Computed values

formula & space group & method & surface energy [J m-2] \\
\hline
Ga2Ti6N (2 0 1) surface & P4/mmm & r2SCAN meta-GGA & 2.00 \\